Calculated properties

Compound  Symmetry  System  Theory  Substitution energy [eV]
M'-YTaO4  P2/c  Sn substituting for Ta, 1 in 4  PBEsol  6.79